[DFT (r2SCAN)] Nb2Ru [P-3m1]: mass per unit volume = 9.71 g/cm³, cohesion energy = 6.52 eV/atom, total DOS at the Fermi energy = 0.656 per eV per atom
[r²SCAN+rVV10] AsLiNaO₆Sb [R3]: atomic volume = 11 Å³/atom
[r²SCAN+rVV10] calcium indium sulfide (CaIn₂S₄) [I-4]: magnetic moment = 0.0 μB per atom
[HSE06+D3] Cu₃LaS₃ [Pnma]: atomic volume = 17 Å³/atom
[r²SCAN+rVV10] alpha-Bi2O2(SeO3) [Aem2]: mass per unit volume = 7.61 g/cm³, energy relative to competing phases = -52 meV per atom, cohesion energy = 4.01 eV/atom
[the study of a defect (r²SCAN, against HSE06's band edges)] La₄O₁₈W₃Zn₃ [C2], Cd atom occupying a La lattice site: formation energy of the defect with the Fermi level at mid-gap, under growth conditions that favour it = 0.48 eV
[band alignment in G0W0 (on r²SCAN's bands)] As₃NaO₁₂Si₂ [R-3], (10-14) facet: G0W0 ionization potential of the most stable surface = 10.04 eV, EA (G0W0) = 2.96 eV
[r²SCAN+rVV10] perovskite barium hafnium sulfide: modulus of rigidity = 39 GPa, Young's modulus = 102 GPa
[hybrid DFT (HSE06)] CuTaWO6 [P-421m]: magnetic moment = 0.0 μB per atom
[DFT (r2SCAN)] C₅CrTa₅W [Cm], (10-1) facet: γ_surf = 2.2 J m⁻²
[r²SCAN+rVV10] LaSbSr₃Te₃ [P4/mmm]: atomic volume = 36 Å³/atom
[DFT (r2SCAN)] CuO₉V₃ [P-6c2]: atomic volume = 17 Å³/atom
[G₀W₀@r²SCAN (with r²SCAN's spin-orbit coupling added)] Be₃N₄W [P-43m]: calculated direct bandgap E_g,dir (G0W0 with SOC) = 4.62 eV, calculated E_g,dir − E_g (G0W0+SOC) = 0.09 eV
[r²SCAN+rVV10] InAlF6 [R-3]: mass per unit volume = 4.44 g/cm³, energy relative to competing phases = 3 meV per atom, cohesion energy = 4.84 eV/atom
[r²SCANh] scandium(III) selenide (Sc₂Se₃) [Fddd]: heat of formation = -2.0 eV/atom
[r²SCAN+U] F₁₆Mg₄NbV₃ [Immm]: largest atomic magnetic moment = 2.29 μ_B, magnetisation μ_0M = 0.00 T, min(E_non-FM) − E_FM = -57.2 meV per magnetic atom
[DFT (r2SCAN)] AlHfLaO₆Sr [R3]: mass per unit volume = 7.17 g/cm³, energy relative to competing phases = 41 meV per atom, cohesion energy = 6.87 eV/atom
[hybrid DFT (HSE06)] sodium trisilicate (Na₂Si₃O₇) [C2/c]: calculated minimum direct band gap = 6.82 eV
[r²SCAN+rVV10] BiF₅In₂O₂ [Cmc2₁]: atomic volume = 13 Å³/atom
[DFT (r2SCAN)] LaRu2Si2 [I4/mmm]: modulus of rigidity = 80 GPa, Young's modulus = 197 GPa
[r²SCAN+U] O₆SnTiV [P4₂nm]: largest atomic magnetic moment = 0.82 μ_B, magnetisation μ_0M = 0.00 T, min(E_non-FM) − E_FM = -3 meV per magnetic atom
[DFT (r2SCAN)] Eu₃O₉Sc₄ [R3]: largest atomic magnetic moment = 6.70 μ_B, magnetisation μ_0M = 1.13 T, min(E_non-FM) − E_FM = 4.4 meV per magnetic atom
[DFT (r2SCAN)] Tl2Ta4O11 [C2221]: mass per unit volume = 9.95 g/cm³, energy relative to competing phases = 31 meV per atom, cohesion energy = 6.66 eV/atom
[DFT (r2SCAN)] BeFeIr₂ [Fm-3m], (331) facet: WF = 5.0 eV
[r²SCAN+U] Al₃CaCe₂LaO₁₂Si [C2/c]: mass per unit volume = 6.04 g/cm³, energy relative to competing phases = 47 meV per atom
[DFT (r2SCAN)] SeSiZn [Pmn2₁], (010) facet, alternative termination: γ_surf = 0.4 J m⁻²
[r²SCAN+U ΔSCF, scaled to measurement] YOI [P4/nmm]: first 4f-to-5d absorption energy E_abs of Ce(III) = 3.20 eV, 5d-to-4f radiative transition energy of trivalent cerium = 3.04 eV
[DFT (r2SCAN)] Br₅Cu₂V [Cm]: heat of formation = -0.8 eV/atom
[DFT (r2SCAN)] B₃FeRh₆ [Cm]: incompressibility = 245 GPa
[r²SCAN+rVV10] O₇Pa₂Pb₂ [Fd-3m], (210) facet: γ_surf = 0.9 J m⁻²
[r²SCAN+rVV10] InMgSbTe [I2₁2₁2₁]: magnetic moment = 0.0 μB per atom
[r²SCAN+rVV10] As₂InK₃ [Ibam], (100) facet: IP = 2.5 eV